Computed values

[r²SCAN] α-Al2O3 (R-3c), Ir on Al's site, charge 0, atom: Al with 6 O at 1.84 to 2.02 Å, 2.6 Å from the defect: Bader charge of Al (ground state) = 2.51 e, change in the Bader charge of Al (from the perfect crystal) = 0.00 e
[r²SCAN] AlN, N monovacancy next to substitutional Ga on the Al site, charge -1, atom: Al with 3 N at 1.90 to 1.96 Å, 1.8 Å from the defect (remark: the vacancy's electrons may be shared out unevenly): Bader charge of Al (ground state) = 1.68 e, change in the Bader charge of Al (from the perfect crystal) = -0.73 e